Al2Lu [Fd-3m], interstitial N next to a vacancy of Al / RPBE (remark: not checked against measurements) / relative formation energy of N (most stable site = 0) under extreme Al-rich conditions, at which a native defect forms at no energy cost 1.84 eV / relative formation energy of N (most stable site = 0) under extreme Lu-rich conditions, at which a native defect forms at no energy cost 0.85 eV / ΔEf relative to the most stable N site (midpoint chemical potentials) 1.34 eV
Ni5Al3 [Cmmm], rearranged defect that started as N on the Al site, initial position: Al(4j), a < b setting / r²SCAN (remark: not checked against measurements; a host atom left its site as it relaxed) / relative formation energy of N (most stable site = 0) under extreme Ni-rich conditions, at which a native defect forms at no energy cost 0.84 eV / relative formation energy of N (most stable site = 0) under extreme Al-rich conditions, at which a native defect forms at no energy cost 1.40 eV / ΔEf relative to the most stable N site (midpoint chemical potentials) 1.12 eV